Computed values

r2SCAN meta-GGA gives Ta2NbMo3 in R-3m a resistivity times mean free path, ρλ (along c) of 13.09 10⁻¹⁶ Ω m².

HSE06 hybrid DFT predicts that Mg3AuN in Pm-3m has a density of states within about 0.2 eV of the Fermi level of 0.246 states/eV per atom, a shear modulus (Hill average) of 52.82 GPa, a Young's modulus (Hill average) of 132.5 GPa, an elastic constant C11 of 152.7 GPa, an elastic constant C12 of 58.22 GPa and an elastic constant C44 of 56.91 GPa.